Task: estimate the HSE06+BSE result for ordered Sn0.25Si0.75O2 (C2/m, No. 12).
Answer: refractive index at 589 nm with excitons 1.852

Q: What does HSE06+BSE give for rhombohedral perovskite LaAlO3?
A: The refractive index at 589 nm with excitons is 2.153.
When LaAlO3 (R-3c) is measured, the refractive index is 2 (single crystal, at 611 nm).

Task: estimate the HSE06+BSE result for hexagonal Y2O3 (P-3m1, No. 164) (uniaxially strained by +0.75% along [1-100]).
Answer: refractive index at 589 nm with excitons 2.171
As measured, unstrained Y2O3 (Ia-3) has a refractive index of 1.92 (at 589 nm).

Q: What does HSE06+BSE give for CsMgAgS2 (Cmme, No. 67)?
A: The refractive index at 589 nm with excitons is 2.309.

Q: What does HSE06+BSE give for Al2O3 (R3m)?
A: The refractive index at 589 nm with excitons is 1.837.
In the lab, Al2O3 (phase not stated) shows a refractive index of 1.768 (single crystal, at 589.3 nm, 300 K).

Q: What does HSE06+BSE give for Bi2SiO5 (Cmc21) (+3.6% shear strain between [001] and [010])?
A: The refractive index at 589 nm with excitons is 2.295.

Task: estimate the HSE06+BSE result for wurtzite ZnS (uniaxially strained by -1.2% along [11-20]).
Answer: refractive index at 589 nm with excitons 2.601
In experiments on unstrained ZnS (phase not stated), the refractive index is 2.356 (298 K).

Task: estimate the HSE06+BSE result for Mg3CdSe4 (P-43m).
Answer: refractive index at 589 nm with excitons 2.551